Simulation summary

Crystal, Symmetry, System, Functional, Remark, Result
OH-passivated 4H-SiC(0001) (one Si–OH bond per topmost Si), -, "reaction O-H* + SiMe3(NMe2) → O-SiMe3* + HNMe2 (SiMe3(NMe2) = (dimethylamino)trimethylsilane), 0.98 nm² supercell, gas pressure 10 Pa", transition-state theory on ωB97M-V//r2SCAN+rVV10, not checked against measurements; on the hexagonally stacked one of this polytype's two terraces, log10(k_des/s⁻¹) of the gaseous product at 250 °C 13.0
silicon (Si), Fd-3m, "Si-site Tl at the (111) ESF, charge state -1, relative to its bulk site", HSE06 on r2SCAN geometries (VASP), not checked against measurements, "site energy ΔE in a cubic (ABC) stacking environment, 1.2 Å from the central plane of the planar defect -0.020 eV; E_seg (hexagonal stacking, 2.0 Å from the fault midplane) -0.080 eV; E_seg (hexagonal stacking, 4.3 Å from the fault midplane) -0.084 eV"
reaction RuO(dmpd)* → RuO* + dmpd* on Ru(0001), -, "dmpd: 2,4-dimethylpentadienyl", rev-vdW-DF2, "this method missed its lab check; the barrier may be far too high, as the path may not begin at the reactant's lowest pose; an earlier saddle may be higher", activation energy from the adsorbed reactant 1.02 eV
α-cristobalite SiO2(101) surface with 4.9 single silanol groups per nm², -, "band of the O-H stretch of OH bonded to Hf (the higher in wavenumber of 2 such; one mode per cell) at the reacting site after the step Hf-O-H* + SiCl4 → Hf-O-SiCl3* + HCl (earlier: HfCl4 binds at O-H and loses Cl as HCl, then H2O replaces the grafted group's Cl with OH, releasing HCl (three times)), 1.6 nm² supercell", DFT-PBEsol, such values missed their lab check in r2SCAN+rVV10; the product may have lower forms, wave number (harmonic) 3757 1/cm
beryllium-doped wurtzite ZnO (8.33% of cation sites), -, "(0001) film, in-plane biaxial strain -2%, a single quasi-random Zn44Be4O48 configuration", r2SCAN+rVV10, -, mean q_B(Zn) 1.29 e; mean q_B(Be) 1.76 e; mean q_B(O) -1.33 e
cadmium telluride (CdTe), F-43m, "Mg_Cd at the ISF on the (111) plane, in the q = 0 charge state", PBEsol on r2SCAN geometries, not checked against measurements, segregation energy at the site closest to the fault plane (negative = bound) -0.007 eV
(211) surface of antipolar orthorhombic (Pbca) HfO2, -, "long axis a, with water at a chemical potential of -1.5 eV from a free molecule's energy at 0 K, lowest termination found", r2SCAN+rVV10, this method missed its lab check, surface energy 1.59 J/m²
amorphous Al2O3 with 7.2 OH/nm², -, "MoF6 adsorbed on a full inhibitor layer of butylphosphonic acid (bound by BuPO3H2 + OH* → PC4H10O3* + H2O; 5.4 per nm²), less one molecule per cell,, 1.11 nm² surface unit cell", rev-vdW-DF2//r2SCAN+rVV10, not checked against measurements; includes a rearrangement of the surface; one patch of a glass that a learned potential made; the reference layer relaxed to a lower form; the slab has a lower form, molecular adsorption energy (negative if bound) -0.64 eV